First-principles data

Task: estimate the HSE06+D3 result for a two-dimensional crystal of SnTiSe4 [P2/c] (thickness 1 layer).
Answer: ionization potential 6.3 eV

Q: What does PBEsol+D3 give for the (010) face of lithium oxide (Li2O) [Pnma] (thickness t = 9.3 Å)?
A: The ionization potential is 3.9 eV.

Q: What does HSE06 give for the AgYS2 (100) surface [P2/m] (thickness t = 19.4 Å)?
A: The ionization potential is 5.5 eV.

Q: What does PBEsol give for the SnZrO4 (110) surface [C2/c] (thickness t = 9.2 Å)?
A: The ionization potential is 6.1 eV.

Q: What does PBEsol give for the (100) surface of ZnInNO [Pca21] (11.7 Å film)?
A: The ionization potential is 5.5 eV.

In experiments on CuInS2 (I-42d), the ionisation energy is 5.05 eV.
Q: What does SOGGA give for the (100) face of copper indium sulfide (CuInS2) [Pnma] (thickness t = 19.2 Å)?
A: The ionization potential is 5.7 eV.

Task: estimate the MGGAC result for the BaKSb (110) surface [F-43m] (thickness t = 11.5 Å).
Answer: ionization potential 3.2 eV

Task: estimate the HSE06 result for the (100) surface of Rb5Cl4I [C2/m] (13.6 Å film).
Answer: ionization potential 5.0 eV